First-principles data

CsCuInCl$_{6}$ in C2 / r²SCAN+rVV10 / E$_{form}$ -1.44 eV per atom